compound  system  theory  remark  activation energy from the local Arrhenius slope for gaseous product desorption at 250 °C [eV]  log10 of the desorption rate constant of the gaseous product in s⁻¹ at 250 °C
OH-terminated amorphous HfO2 (6.7 OH nm⁻²)  reaction C2H3O2* + H2O → AcOH + OH* at a full inhibitor layer of acetic acid (bound by AcOH + OH* → C2H3O2* + H2O; 6.7 per nm²), 1.19 nm² periodic slab, gas held at 10 Pa  transition-state theory on optB88-vdW//r2SCAN+rVV10  r2SCAN+rVV10 missed its lab check on layers' densities and losses; one patch of a glass that a learned potential made; with estimated vibrations  0.69  10.5
OH-terminated amorphous SiO2 (4.1 OH nm⁻²)  reaction C8H18O3P* + H2O → OctPO3H2 + OH* at a full inhibitor layer of octylphosphonic acid (bound by OctPO3H2 + OH* → PC8H18O3* + H2O; 4.1 per nm²), 1.45 nm² periodic slab, gas held at 10 Pa  transition-state theory on optB88-vdW//r2SCAN+rVV10  r2SCAN+rVV10 missed its lab check on layers' densities and losses; one patch of a glass that a learned potential made; the reference surface relaxed to a lower form; the slab has a lower form  1.71  5.8